α-cristobalite SiO2(101) with 4.9 single silanols per nm², reaction Ru(PhEt)(Et-chd) → Ru(PhEt)* + Et-chd (with further changes of bonds; Ru(PhEt)(Et-chd) = (1-ethyl-1,4-cyclohexadiene)(ethylbenzene)ruthenium), 1.63 nm² cell, gas at 10 Pa by transition-state theory on HSE06-D3(BJ)//r²SCAN+rVV10 (remark: r2SCAN+rVV10 missed its lab check on sticking probabilities; a lower path may exist; other bonds change too; the saddle covers only part of the step; the saddle may be that of another motion; with estimated vibrations) → Arrhenius activation energy E_a with the adsorbed state as initial state, T = 250 °C 2.00 eV, log10 k_fwd (k_fwd in s⁻¹, adsorbed reactant) at 250 °C -6.6, log10(k_−1/s⁻¹) for the reverse step at 250 °C 6.5, log10 of the reactive uptake coefficient at 250 °C -16.2
amorphous HfO₂ with 6.7 OH/nm², reaction [C6H6O3P]* + HfCl4 → Cl* + [C6H6O3P]HfCl3* at a full inhibitor layer of phenylphosphonic acid (bound by PhPO3H2 + OH* → PC6H5O3* + H* + H2O; 3.3 per nm²), 10 Pa gas pressure, 1.19 nm² cell by transition-state theory on r²SCAN+rVV10 (remark: not checked against measurements; from a constrained structure, not a true saddle; one patch of a glass that a learned potential made; the top may be a constrained point on the way into the layer; the top of the way in, as none of the reaction's own was located; with estimated vibrations) → Arrhenius activation energy E_a with the adsorbed state as initial state, T = 250 °C 0.64 eV, base-10 logarithm of the Arrhenius A factor for reaction from the adsorbed precursor state in s⁻¹ at 250 °C 13.5, log10 k_fwd (k_fwd in s⁻¹, adsorbed reactant) at 250 °C 7.3, log₁₀ of the forward reaction rate per surface site (s⁻¹) at 250 °C, back reaction ignored 3.1
bare tungsten(110), reaction [C2H5O]* + MoF6 → F* + [C2H5O]MoF5* at a full inhibitor layer of ethanol (bound by EtOH → C2H5O* + ½ H2; 6.7 per nm²), less one molecule per cell,, 10 Pa gas pressure, 1.48 nm² cell by transition-state theory on rev-vdW-DF2//r²SCAN+rVV10 (remark: not checked against measurements; each molecule is taken to wait as the bound ion; from a constrained structure, not a true saddle; other bonds change too; the adsorbed precursor is ionized, so this holds only at about one per cell; the reference layer relaxed to a lower form; the top is only an upper limit; the top may be a constrained point on the way into the layer; with estimated vibrations) → Arrhenius activation energy E_a with the adsorbed state as initial state, T = 400 °C 1.18 eV, log10 k_fwd (k_fwd in s⁻¹, adsorbed reactant) at 400 °C 3.5
bare Ru(0001), reaction Ru(acac)3 → C15H20O6Ru* + H* (by C-H scission; Ru(acac)3 = tris(acetylacetonato)ruthenium) at a full inhibitor layer of butanethiol (bound by BuSH → C4H9S* + ½ H2; 5.7 per nm²), less one molecule per cell,, 1.57 nm² cell, gas at 10 Pa by transition-state theory on rev-vdW-DF2//r²SCAN+rVV10 (remark: not checked against measurements; with estimated vibrations) → Arrhenius activation energy E_a with the adsorbed state as initial state, T = 250 °C 1.58 eV, log10 k_fwd (k_fwd in s⁻¹, adsorbed reactant) at 250 °C -6.2, log10 of the reactive uptake coefficient at 250 °C -19.1
OH/H-terminated Si₀.₅Ge₀.₅(100) (Si-OH and Ge-H on every dimer, alternating from side to side along the row), reaction MoF6 → MoF6* (in which the surface's Si-Ge bond parts), 10 Pa gas pressure, 1.22 nm² cell by transition-state theory on optB88-vdW//r²SCAN+rVV10 (remark: r2SCAN+rVV10 missed its lab check on sticking probabilities; a spin crossing wasn't calculated; an electron probably moves on adsorption; its electronic state is in doubt; one random arrangement of the alloy; the path was followed in a higher electronic state; with estimated vibrations) → Arrhenius activation energy E_a with the adsorbed state as initial state, T = 250 °C 0.73 eV, log10 k_fwd (k_fwd in s⁻¹, adsorbed reactant) at 250 °C 5.2
bare TiN(100), reaction TiBr4 → TiBr3* + Br*, 1.16 nm² cell, gas at 10 Pa by transition-state theory on optB88-vdW//r²SCAN+rVV10 (remark: r2SCAN+rVV10 missed its lab check on sticking probabilities) → Arrhenius activation energy E_a with the adsorbed state as initial state, T = 250 °C 0.96 eV, log10 k_fwd (k_fwd in s⁻¹, adsorbed reactant) at 250 °C 4.1, log10(k_−1/s⁻¹) for the reverse step at 250 °C 11.2, log₁₀ of the forward reaction rate per surface site (s⁻¹) at 250 °C, back reaction ignored 3.8
amorphous Al₂O₃ with 7.2 OH/nm², reaction O-H* + MoO2Cl2 → O-MoO2Cl* + HCl at a full inhibitor layer of pinacolborane (bound by HBpin + H* → BC6H12O2* + H2; 2.7 per nm²), less one molecule per cell,, 10 Pa gas pressure, 1.11 nm² cell by transition-state theory on ωB97M-V//r²SCAN+rVV10 (remark: not checked against measurements; one patch of a glass that a learned potential made; the slab has a lower form; with estimated vibrations) → Arrhenius activation energy E_a with the adsorbed state as initial state, T = 400 °C 1.09 eV, log10 k_fwd (k_fwd in s⁻¹, adsorbed reactant) at 400 °C 5.1, log10 of the reactive uptake coefficient at 400 °C -1.6
a-Si₃N₄ slab terminated by NH₂ (4.3 nm⁻²) and NH (4.3 nm⁻²), reaction [C8H17O3P]H* + MoO2Cl2 → [C8H17O3P]MoO2Cl* + HCl at a full inhibitor layer of octylphosphonic acid (bound by OctPO3H2 + NH2* → PC8H18O3* + NH3; 4.3 per nm²), less one molecule per cell,, 10 Pa gas pressure, 1.16 nm² cell by transition-state theory on rev-vdW-DF2//r²SCAN+rVV10 (remark: not checked against measurements; an unconfirmed saddle; its edge-sharing tetrahedra may be unusually reactive; one patch of a glass that a learned potential made; the reference layer relaxed to a lower form; the slab has a lower form; with estimated vibrations) → Arrhenius activation energy E_a with the adsorbed state as initial state, T = 400 °C 0.56 eV, log10 k_fwd (k_fwd in s⁻¹, adsorbed reactant) at 400 °C 7.5, log10 of the reactive uptake coefficient at 400 °C -6.7